r2SCAN meta-GGA predicts that Zr₃Zn₃N (zirconium zinc nitride) (Fd3̄m) has a net magnetic moment μ of 0.00 μ_B/atom.

r2SCAN meta-GGA predicts that USc₅C₅ (uranium scandium carbide) (C2/m) (remark: the magnetic order is undecided) has a net magnetic moment μ of 0.09 μ_B/atom.

r²SCAN+D4 gives YBiTe₃ (yttrium bismuth telluride) (R3m) a net magnetic moment μ of 0.00 μ_B/atom.

r2SCAN meta-GGA gives RbScO₂ (rubidium scandium oxide) (P6₃/mmc) a net magnetic moment μ of 0.00 μ_B/atom.

r²SCAN+rVV10 predicts that intermetallic SrSc₄Pt₅ (R3̄m) has a net magnetic moment μ of 0.00 μ_B/atom.

r2SCAN meta-GGA predicts that Ag7Sn (Fm-3m) has a net magnetic moment μ of 0.00 μ_B/atom.

r2SCAN meta-GGA predicts that TiNi₄P₂ (titanium nickel phosphide) (P4₂/mnm) (remark: the magnetic order is undecided) has a net magnetic moment μ of 0.10 μ_B/atom.

r2SCAN meta-GGA gives intermetallic Ca₂MgNi₁₆ (R3m) a net magnetic moment μ of 0.46 μ_B/atom.

r2SCAN meta-GGA gives YNi₄Si (yttrium nickel silicide) (Cmmm) a net magnetic moment μ of 0.00 μ_B/atom.

r2SCAN meta-GGA gives HfCuGe₂ (hafnium copper germanide) (P4/nmm) a net magnetic moment μ of 0.00 μ_B/atom.

r2SCAN meta-GGA gives Zn₄BeS₅ (zinc beryllium sulfide) (I4̄m2) a net magnetic moment μ of 0.00 μ_B/atom.

r2SCAN meta-GGA predicts that Ti₃Hf₂BN₄ (C2/m) has a net magnetic moment μ of 0.00 μ_B/atom.

r2SCAN meta-GGA gives CrIrO₄ (chromium iridium oxide) (Cmmm) (remark: the magnetic order is undecided) a net magnetic moment μ of 0.23 μ_B/atom.

r2SCAN meta-GGA predicts that zeta-Ti₄N₃ has a net magnetic moment μ of 0.00 μ_B/atom.

r2SCAN meta-GGA predicts that Sr₂ScO₃ (strontium scandium oxide) (Immm) has a net magnetic moment μ of 0.00 μ_B/atom.

r2SCAN meta-GGA gives Heusler FeCo₂Ge (Fm3̄m) a net magnetic moment μ of 1.50 μ_B/atom. In the lab, FeCo2Ge (Fm-3m) shows a saturation moment per atom of 1.43 μB (L2_1).